Simulation summary

## β-N$_4$Si$_3$, Ti–C defect pair (Ti$_{Si}$–C$_{Si}$), total magnetic moment 0 μB for q = 0 and 1 μB for q = -1, metastable configuration at q = -1
DD-r²SCAN + one-dimensional multiphonon theory with HSE06 coupling results
remark: such values missed their lab check badly, and real capture can be far faster
direct multiphonon capture cross-section at 300 K (electron capture at charge 0): 4.8e-23 cm²

## monoclinic HfO$_2$, La–C defect pair (La$_{Hf}$–C$_{O}$), oxygen site having 4 hafnium neighbours, mean distance 2.20 Å, excess of spin-up over spin-down worth 1 μB at charge 0 and 0 μB at charge -1
HSE06 + one-dimensional multiphonon theory results
remark: such values missed their lab check badly, and real capture can be far faster
direct multiphonon capture cross-section at 300 K (electron capture at charge 0): 2.7e-19 cm²
direct multiphonon capture cross-section at 150 K (electron capture at charge 0): 5.2e-20 cm²
direct multiphonon capture cross-section at 450 K (electron capture at charge 0): 1.4e-18 cm²
direct multiphonon capture coefficient at 300 K (electron capture at charge 0): 2.5e-12 cm³/s
activation energy of the capture cross-section near 300 K (electron capture at charge 0): 0.09 eV

## rhombohedral AlLaO$_3$ in R$\bar{3}$c, substitutional N impurity at the O site (N$_{O}$), total magnetic moment 1 μB for q = +2 and 2 μB for q = +1, metastable configuration at q = +1
r²SCAN + one-dimensional multiphonon theory with HSE06 coupling results
remark: one charge is never the lowest (negative U); a lower electronic state was found; from an extrapolated curve; near or past the s-wave limit, so it only shows fast capture; such values missed their lab check badly, and real capture can be far faster
direct multiphonon capture cross-section at 300 K (electron capture at charge +2): 3.6e-14 cm²

## hexagonal La2O3 in P-3m1, vanadium (V, which isn't a vacancy) on La's site, net spin 0 μB at charge +2 and 1 μB at charge +1
DD-r²SCAN + one-dimensional multiphonon theory with HSE06 coupling results
remark: the host also self-traps holes; such values missed their lab check badly, and real capture can be far faster
direct multiphonon capture cross-section at 300 K (hole capture at charge +1): 1e-20 cm²

## MgO in Fm$\bar{3}$m, substitutional Nb impurity at the Mg site (Nb$_{Mg}$), M$_{tot}$ = 1 μ_B at q = +2, M$_{tot}$ = 2 μ_B at q = +1
HSE06 + one-dimensional multiphonon theory results
remark: the carrier changes its orbital on the way; from an extrapolated curve; other routes probably dominate; such values missed their lab check badly, and real capture can be far faster
direct multiphonon capture cross-section at 300 K (electron capture at charge +2): 1.9e-22 cm²
direct multiphonon capture cross-section at 150 K (electron capture at charge +2): 2.5e-22 cm²
direct multiphonon capture cross-section at 450 K (electron capture at charge +2): 2.8e-22 cm²
direct multiphonon capture coefficient at 300 K (electron capture at charge +2): 3.7e-15 cm³/s
activation energy of the capture cross-section near 300 K (electron capture at charge +2): 0.01 eV

## tetragonal O$_3$SrTi, substitutional Pd impurity at the Ti site (Pd$_{Ti}$), M$_{tot}$ = 1 μ_B at q = -1, M$_{tot}$ = 2 μ_B at q = -2
HISS + one-dimensional multiphonon theory with HSE06 coupling results
remark: the carrier changes its orbital on the way; depends on the cell's size; may include a distortion of the host itself; such values missed their lab check badly, and real capture can be far faster
direct multiphonon capture cross-section at 300 K (electron capture at charge -1): 4.4e-16 cm²

## HfZrO4 in Pc, vacancy of O next to a vacancy of Zr, on the O site with 1 Hf + 2 Zr neighbours at a mean 2.11 Å, net spin 0 μB at charge -2 and 1 μB at charge -3
r²SCAN + one-dimensional multiphonon theory with HSE06 coupling results
remark: such values missed their lab check badly, and real capture can be far faster
direct multiphonon capture cross-section at 300 K (electron capture at charge -2): 2.8e-20 cm²

## α-Al$_2$O$_3$, substitutional vanadium impurity at the Al site, M$_{tot}$ = 2 μ_B at q = 0, M$_{tot}$ = 3 μ_B at q = -1
r²SCAN + one-dimensional multiphonon theory with HSE06 coupling results
remark: such values missed their lab check badly, and real capture can be far faster
direct multiphonon capture cross-section at 300 K (electron capture at charge 0): 5.3e-20 cm²

## cuprite (Cu$_2$O), substitutional N impurity at the O site (N$_{O}$), M$_{tot}$ = 2 μ_B at q = +1, M$_{tot}$ = 1 μ_B at q = 0
DD-r²SCAN + one-dimensional multiphonon theory with HSE06 coupling results
remark: the carrier changes its orbital on the way; from an extrapolated curve; such values missed their lab check badly, and real capture can be far faster
direct multiphonon capture cross-section at 300 K (hole capture at charge 0): 3.5e-15 cm²

## zinc blende CSi, C monovacancy (V$_{C}$), M$_{tot}$ = 0 μ_B at q = +2, M$_{tot}$ = 1 μ_B at q = +1
DD-r²SCAN + one-dimensional multiphonon theory with HSE06 coupling results
remark: such values missed their lab check badly, and real capture can be far faster
direct multiphonon capture cross-section at 300 K (hole capture at charge +1): 1.9e-22 cm²

## Si-I, Fe–B defect pair (Fe$_{i}$–B$_{Si}$), M$_{tot}$ = 4 μ_B at q = +1, M$_{tot}$ = 3 μ_B at q = 0
HISS + one-dimensional multiphonon theory with HSE06 coupling results
remark: from an extrapolated curve; such values missed their lab check badly, and real capture can be far faster
direct multiphonon capture cross-section at 300 K (hole capture at charge 0): 1.5e-15 cm²

## cubic In$_2$O$_3$, substitutional Rh impurity at the In site (Rh$_{In}$), indium site having 6 oxygen neighbours, mean distance 2.18 Å, excess of spin-up over spin-down worth 2 μB at charge +2 and 1 μB at charge +1
HISS + one-dimensional multiphonon theory with HSE06 coupling results
remark: the carrier changes its orbital on the way; from an extrapolated curve; other routes probably dominate; such values missed their lab check badly, and real capture can be far faster
direct multiphonon capture cross-section at 300 K (electron capture at charge +2): 7.3e-24 cm²